Computed values

(101)-oriented alpha-cristobalite SiO2 with 4.9 Q3 Si-OH surface sites per nm², band of the bend of OH bonded to Ge (the higher in wavenumber of 2 such; one mode per cell) at the reacting site after the step Ge-O-H* + Hf(NMe2)4 → Ge-O-Hf(NMe2)3* + HNMe2 (earlier: GeCl4 binds at O-H and loses Cl as HCl, then H2O replaces the grafted group's Cl with OH, releasing HCl (three times)), computational cell 1.6 nm² in area; rev-vdW-DF2 (remark: such values missed their lab check in r2SCAN+rVV10; the product may have lower forms); harmonic wavenumber 1291 cm-1